Calculated properties

## HfRe (Pm-3m)
Ziman's formula (on r2SCAN's electron-phonon coupling, with PBEsol's spin-orbit correction) results
temperature coefficient of the phonon-limited resistivity at 300 K (r2SCAN, with any spin-orbit correction): 0.355 % per K

## BaLaPb (I4/mmm)
Ziman's formula (on r2SCAN's electron-phonon coupling, with PBEsol's spin-orbit correction) results
temperature coefficient of the phonon-limited resistivity at 300 K (r2SCAN, with any spin-orbit correction): 0.336 % per K

## hexagonal OPb3Zr5 (P6_3/mcm)
Ziman's formula (on r2SCAN's electron-phonon coupling, with PBEsol's spin-orbit correction) results
temperature coefficient of the phonon-limited resistivity at 300 K (r2SCAN, with any spin-orbit correction): 0.360 % per K

## rhombohedral PdPtTe3 (R-3m)
Ziman's formula (on r2SCAN's electron-phonon coupling, with PBEsol's spin-orbit correction) results
temperature coefficient of the phonon-limited resistivity at 300 K (r2SCAN, with any spin-orbit correction): 0.346 % per K

## HfTiN2 (R-3m)
Ziman's formula (on r2SCAN's electron-phonon coupling, with PBEsol's spin-orbit correction) results
temperature coefficient of the phonon-limited resistivity at 300 K (r2SCAN, with any spin-orbit correction): 0.411 % per K

## rhombohedral CHf4N3 (R-3m)
Ziman's formula (on r2SCAN's electron-phonon coupling, with PBEsol's spin-orbit correction) results
temperature coefficient of the phonon-limited resistivity at 300 K (r2SCAN, with any spin-orbit correction): 0.418 % per K

## tetragonal HfSSi (P4/nmm)
Ziman's formula (on r2SCAN's electron-phonon coupling, with PBEsol's spin-orbit correction) results
temperature coefficient of the phonon-limited resistivity at 300 K (r2SCAN, with any spin-orbit correction): 0.413 % per K

## cubic Hf4Ir3Mo (Im-3m), spin-orbit: if heavy
Ziman's formula (on r2SCAN's electron-phonon coupling, with PBEsol's spin-orbit correction) results
temperature coefficient of the phonon-limited resistivity at 300 K (r2SCAN, with any spin-orbit correction): 0.348 % per K

## cubic ThTl3 (Pm-3m)
Ziman's formula (on r2SCAN's electron-phonon coupling, with PBEsol's spin-orbit correction) results
temperature coefficient of the phonon-limited resistivity at 300 K (r2SCAN, with any spin-orbit correction): 0.339 % per K

## trigonal As2TeY3 (P-3m1)
Ziman's formula (on r2SCAN's electron-phonon coupling, with PBEsol's spin-orbit correction) results
temperature coefficient of the phonon-limited resistivity at 300 K (r2SCAN, with any spin-orbit correction): 0.363 % per K

## rhombohedral HfTaW3Zr (R3m), spin-orbit: if heavy
Ziman's formula (on r2SCAN's electron-phonon coupling, with PBEsol's spin-orbit correction) results
temperature coefficient of the phonon-limited resistivity at 300 K (r2SCAN, with any spin-orbit correction): 0.358 % per K

## orthorhombic MoTa (Cmmm)
Ziman's formula (on r2SCAN's electron-phonon coupling, with PBEsol's spin-orbit correction) results
temperature coefficient of the phonon-limited resistivity at 300 K (r2SCAN, with any spin-orbit correction): 0.368 % per K

## cubic C3Hf4N (Pm-3m)
Ziman's formula (on r2SCAN's electron-phonon coupling, with PBEsol's spin-orbit correction) results
temperature coefficient of the phonon-limited resistivity at 300 K (r2SCAN, with any spin-orbit correction): 0.479 % per K

## monoclinic CHfZr (C2/m)
Ziman's formula (on r2SCAN's electron-phonon coupling, with PBEsol's spin-orbit correction) results
temperature coefficient of the phonon-limited resistivity at 300 K (r2SCAN, with any spin-orbit correction): 0.400 % per K

## hexagonal LiPt (P-6m2)
Ziman's formula (on r2SCAN's electron-phonon coupling, with PBEsol's spin-orbit correction) results
temperature coefficient of the phonon-limited resistivity at 300 K (r2SCAN, with any spin-orbit correction): 0.362 % per K

## orthorhombic B6Ta5 (Cmmm)
Ziman's formula (on r2SCAN's electron-phonon coupling, with PBEsol's spin-orbit correction) results
temperature coefficient of the phonon-limited resistivity at 300 K (r2SCAN, with any spin-orbit correction): 0.439 % per K

## rock salt hafnium monocarbide (Fm-3m)
Ziman's formula (on r2SCAN's electron-phonon coupling, with PBEsol's spin-orbit correction) results
temperature coefficient of the phonon-limited resistivity at 300 K (r2SCAN, with any spin-orbit correction): 0.508 % per K

## MnP-type tungsten phosphide (Pnma)
Ziman's formula (on r2SCAN's electron-phonon coupling, with PBEsol's spin-orbit correction) results
temperature coefficient of the phonon-limited resistivity at 300 K (r2SCAN, with any spin-orbit correction): 0.376 % per K

## Heusler AlHfNi2
Ziman's formula (on r2SCAN's electron-phonon coupling, with PBEsol's spin-orbit correction) results
temperature coefficient of the phonon-limited resistivity at 300 K (r2SCAN, with any spin-orbit correction): 0.349 % per K

## orthorhombic Sb3Sc4Se (Cmmm)
Ziman's formula (on r2SCAN's electron-phonon coupling, with PBEsol's spin-orbit correction) results
temperature coefficient of the phonon-limited resistivity at 300 K (r2SCAN, with any spin-orbit correction): 0.369 % per K

## rhombohedral As2Te4Zr5 (R-3m)
Ziman's formula (on r2SCAN's electron-phonon coupling, with PBEsol's spin-orbit correction) results
temperature coefficient of the phonon-limited resistivity at 300 K (r2SCAN, with any spin-orbit correction): 0.358 % per K

## hexagonal Lu5Pb3 (P6_3/mcm)
Ziman's formula (on r2SCAN's electron-phonon coupling, with PBEsol's spin-orbit correction) results
temperature coefficient of the phonon-limited resistivity at 300 K (r2SCAN, with any spin-orbit correction): 0.342 % per K

## orthorhombic ordered Hf0.5Zr0.5Ge2 (Amm2)
Ziman's formula (on r2SCAN's electron-phonon coupling, with PBEsol's spin-orbit correction) results
temperature coefficient of the phonon-limited resistivity at 300 K (r2SCAN, with any spin-orbit correction): 0.366 % per K

## cubic Laves phase HfNi2
Ziman's formula (on r2SCAN's electron-phonon coupling, with PBEsol's spin-orbit correction) results
temperature coefficient of the phonon-limited resistivity at 300 K (r2SCAN, with any spin-orbit correction): 0.348 % per K